Computed values

At the ωB97M-V/C-PCM//B3LYP-D4 level, the aqueous oxidation of the Si-Si bond of SiH-Si at a corner of a ten-atom cage cut from silicon and capped with H, as on a (111) face (a cluster model of silicon) by H2O2 (microsolvated by 3 additional waters, 1 mol/L etchant, concerted oxidation) (remark: this method missed its lab check; the change with temperature is unreliable) shows a log10 of the Eyring rate per bond in s⁻¹ (80 °C, 1 mol/L of etchant) of -8.0.

According to r2SCAN+rVV10, the HfS2/Ga2S3 heterobilayer with polar α-In2Se3-type Ga2S3 (1×1 on 1×1 supercell, polar layer strained to match, polarization pointing away from HfS2, which sits on the sixfold-coordinated side) (remark: not checked against measurements) has an interlayer binding energy of 17.11 meV/Å², an interlayer spacing between the facing atomic planes of 3.050 Å, an electrostatic potential step (vacuum above minus below) of -1.544 V and an electron transfer from the polar layer to HfS2 of -0.78 ×10¹² cm⁻².

At the DFT-PBEsol level, Hf-substituted wurtzite GaN (cation-site fraction 12.5%) with compensating cation vacancies (cation-site fraction 4.17%) (zero external stress, random alloy modelled by one Ga40Hf6N48 SQS) (remark: not checked against measurements) shows a static permittivity perpendicular to c (at fixed strain) of 10.66 and a static permittivity along c (at fixed strain) of 16.29.

At the optB86b-vdW on r2SCAN geometries level, a Cu-on-N substitution in divanadium nitride (V2N) (P-31m) (most favorable crystallographically distinct site, rich conditions limited only by the pure elements or spontaneous vacancies, no other intermetallics or compounds included) (remark: not checked against measurements) shows a solution energy (V-rich, Cu from bulk Cu) of 3.60 eV and a solution energy (N-rich, Cu from bulk Cu) of 6.89 eV.

According to PBEsol on r2SCAN+rVV10 geometries, Al in place of Hf at the head-to-tail 90° domain wall on (011) in polar orthorhombic (Pca21) HfO2 (a twin that exchanges b and c, by the operation (a,c,b), charge -1, defect at (0, 0, 0) of the non-polar parent's cell, one defect per 74 Å² of wall) (remark: not checked against measurements; the periodic cell distorts the wall's potential step; the wall slides freely from some places; uncorrected for its images' field, which can attract the wall) has a binding energy to the wall (positive if they attract) of 0.274 eV.

At the transition-state theory on RPBE//r2SCAN+rVV10 level, the reaction SiH2* → SiH* + H* (decomposition of an adsorbed fragment; the group's H moves to a surface Si atom that is two bonds from its site) bridging the two atoms of one dimer (Si and Si) on otherwise clean 2×1-reconstructed Si(001) with one P atom at the closest like top site that shares no bond with the site (2.36 nm² simulation cell) (remark: r2SCAN+rVV10 missed its lab check on barriers) shows a log10 of the rate constant of crossing the barrier in s⁻¹ (400 °C) of 7.8, a log10 of the rate constant of crossing the barrier in s⁻¹ (600 °C) of 9.0, a log10 of the rate constant of crossing the barrier in s⁻¹ (800 °C) of 9.8 and a log10 of the rate constant of crossing the barrier in s⁻¹ (1000 °C) of 10.3.

According to DFT (r2SCAN), a N-on-Si substitution in zinc-blende Si0.5Ge0.5 (an ordered alloy, charge +1, Td symmetry, atom: the defect's N, with 4 Ge as neighbours) has a single-atom (Einstein) wavenumber (stiffest axis, with all other atoms held) of 397 cm-1, a single-atom (Einstein) wavenumber (middle axis, with all other atoms held) of 396 cm-1 and a single-atom (Einstein) wavenumber (softest axis, with all other atoms held) of 396 cm-1.

According to transition-state theory on r2SCAN+rVV10, the reaction Mo(PhEt)2 → Mo(PhEt)* + PhEt* (Mo(PhEt)2 = bis(ethylbenzene)molybdenum) at a full inhibitor layer of butylphosphonic acid (bound by BuPO3H2 → PC4H10O3* + ½ H2; 5.6 per nm²), less one molecule per cell, on bare TiN(100) (1.78 nm² cell, gas at 10 Pa) (remark: not checked against measurements; a structure isn't fully relaxed; a surface atom is drawn up, over an unknown barrier; from a constrained structure, not a true saddle; its electronic state is in doubt; the top may be a constrained point on the way into the layer; with estimated vibrations) has a log10 of the prefactor of the reaction from the adsorbed state in s⁻¹ (250 °C) of 12.8 and a log10 of the rate constant of the reaction from the adsorbed state in s⁻¹ (250 °C) of -65.8.